Computed values

According to DD-PBE0 on HSE06 geometries, the Sr(Zr)-V(O) associate in m-ZrO2 (charge +1, spin 1/2, on the O site with 3 Zr at a mean 2.09 Å, about C1 symmetry, nucleus: Zr with 7 O at 2.03 to 2.26 Å, 2.17 Å from the atom with the most spin) (remark: this charge is never the stable one; the isotropic part is numerically unsure by about 3 MHz; the isotropic part lacks core polarization) has an isotropic ⁹¹Zr hyperfine coupling a of -1.72 MHz.